Computed values

Al3As2Sb [P3m1] by PBEsol → a-axis lattice constant 4.127 Å, unit-cell parameter c 10.13 Å
fluorite-type Ga2Pt [Fm-3m, #225], Al_Ga center, on 1 of 16 sublattice sites by PBEsol → a-axis lattice constant 5.928 Å, average distance from the dopant site to its 4 nearest neighbors 2.551 Å, relative change in mean atomic volume -0.115 %
hexagonal GeSn [P63mc, #186], C_Ge center, on 1 of 24 sublattice sites by PBE → a-axis lattice constant 4.348 Å, unit-cell parameter c 7.152 Å, average distance from the dopant site to its 4 nearest neighbors 2.304 Å, relative change in mean atomic volume -2.397 %
hexagonal WN (tungsten mononitride) [P63mc, #186], Ti_W center, 25% Ti doping by PBEsol → a-axis lattice constant 2.969 Å, unit-cell parameter c 6.101 Å, average distance from the dopant site to its 4 nearest neighbors 1.914 Å, relative change in mean atomic volume 0.408 %
β-Mn-type Al2CMo3, Si_C center, on 1 of 4 sublattice sites by PBEsol → a-axis lattice constant 6.932 Å, average distance from the dopant site to its 6 nearest neighbors 2.396 Å, relative change in mean atomic volume 4.765 %
CsSbP2O8 [P-3], N substituting for O (4-fold site), 12.5% N by r2SCAN → a-axis lattice constant 4.862 Å, unit-cell parameter c 9.459 Å, avg. dopant–NN distance 1.583 Å, relative change in mean atomic volume 2.992 %
orthorhombic Mo2N2RuTi [Imm2, #44], W_Mo center (site 2 of 2), 25% W doping by PBEsol → a-axis lattice constant 4.185 Å, b-axis length 4.179 Å, unit-cell parameter c 7.935 Å, average distance from the dopant site to its 3 nearest neighbors 2.095 Å, relative change in mean atomic volume 0.221 %
cubic HfNi5 [F-43m, #216], Pd_Ni center (16-fold site), on 1 of 20 sublattice sites by PBEsol → a-axis lattice constant 6.602 Å, average distance from the dopant site to its 16 nearest neighbors 2.787 Å, relative change in mean atomic volume 1.054 %
trigonal MoSeTe3W [P-3m1, #164] by rev-vdW-DF2 → a-axis lattice constant 3.477 Å, unit-cell parameter c 27.66 Å
trigonal Bi4GeTe7 [P-3m1, #164] by r²SCAN+rVV10 → a-axis lattice constant 4.362 Å, unit-cell parameter c 24.25 Å [experiment: a = 4.352, c = 23.925 Å (hexagonal)]
monoclinic C5Si4Sn [Cm, #8], N_C center (site 5 of 5), on 1 of 15 sublattice sites by LDA → a-axis lattice constant 10.44 Å, b-axis length 3.143 Å, unit-cell parameter c 7.727 Å, average distance from the dopant site to its 3 nearest neighbors 1.886 Å, relative change in mean atomic volume -0.634 %
trigonal MoW2 [P-3m1, #164] by PBE → a-axis lattice constant 4.495 Å, unit-cell parameter c 2.752 Å
trigonal Hg2MgS3 [P3m1, #156] by r2SCAN → a-axis lattice constant 4.138 Å, unit-cell parameter c 10.08 Å, mass per unit volume 5.795 g/cm3, mean NN distance 2.509 Å, closest atom–atom distance 2.447 Å
In2Ga2N2AsP [Pm], O substituting for N (site 2 of 4), 1 in 6 by PBE → a-axis lattice constant 6.158 Å, b-axis length 11.41 Å, unit-cell parameter c 6.573 Å, avg. dopant–NN distance 1.989 Å, relative change in mean atomic volume 1.323 %
orthorhombic F4MgMn [Cmmm, #65] by PBE → a-axis lattice constant 6.826 Å, b-axis length 6.848 Å, unit-cell parameter c 3.195 Å
ferroelectric orthorhombic zirconia, N_O center (3-fold site), 6.25% N doping by r2SCAN → a-axis lattice constant 5.288 Å, b-axis length 5.087 Å, unit-cell parameter c 5.123 Å, average distance from the dopant site to its 3 nearest neighbors 2.173 Å, relative change in mean atomic volume 0.684 %
NiAs-type PtSn [P63/mmc] by r2SCAN → a-axis lattice constant 4.141 Å, unit-cell parameter c 5.481 Å, mass per unit volume 12.81 g/cm3, mean NN distance 2.748 Å, closest atom–atom distance 2.740 Å [experiment: a = 4.111, c = 5.446 Å (niggliite), density 13.18 g/cm³ (niggliite, nickeline group)]
trigonal N3NbTaV [P3m1, #156], O_N center (next to 3 Nb and 3 V), 16.7% O doping by PBE → a-axis lattice constant 2.904 Å, unit-cell parameter c 8.507 Å, average distance from the dopant site to its 6 nearest neighbors 2.239 Å, relative change in mean atomic volume 1.107 %
CoRuSi2, slab cut parallel to the (001) plane, approximately 9 Å thick by PBEsol → a-axis lattice constant 4.560 Å, b-axis length 4.561 Å, mean NN distance 2.323 Å, out-of-plane distance between the outermost atoms 7.558 Å
rhombohedral ScCl3 (scandium chloride) [R-3, #148], S_Cl center, 1-in-24 doping, with +1.5% equibiaxial strain parallel to (0001) by PBE+D3(BJ) → a-axis lattice constant 6.447 Å, unit-cell parameter c 17.58 Å, average distance from the dopant site to its 2 nearest neighbors 2.555 Å, relative change in mean atomic volume -0.239 %
hexagonal PbS2Ta [P63/mmc, #194], Sb_Pb center, on 1 of 8 sublattice sites by PBEsol → a-axis lattice constant 3.321 Å, unit-cell parameter c 17.73 Å, average distance from the dopant site to its 2 nearest neighbors 2.840 Å, relative change in mean atomic volume -0.599 %
tetragonal As2CoEuMn [I-4m2, #119], Ge_As center, 25% Ge doping by PBEsol → a-axis lattice constant 3.965 Å, unit-cell parameter c 10.30 Å, average distance from the dopant site to its 4 nearest neighbors 2.324 Å, relative change in mean atomic volume -0.414 %
orthorhombic La4O4Se3 [Amm2, #38], P_Se center (13-fold site), on 1 of 9 sublattice sites by PBEsol → a-axis lattice constant 8.327 Å, b-axis length 4.086 Å, unit-cell parameter c 13.09 Å, average distance from the dopant site to its 13 nearest neighbors 3.263 Å, relative change in mean atomic volume -0.767 %
AgCuAl6 [P4/mmm], Zn substituting for Cu, 1 in 4 by LDA → a-axis lattice constant 5.581 Å, unit-cell parameter c 3.942 Å, average distance from the dopant site to its 12 nearest neighbors 2.798 Å, relative change in mean atomic volume 0.715 %